{"compound": "VNbO4(100)", "space_group": "No. 113", "system": "7.0 Å slab", "method": "DFT (PBEsol)", "surface energy [J/m2]": 1.08}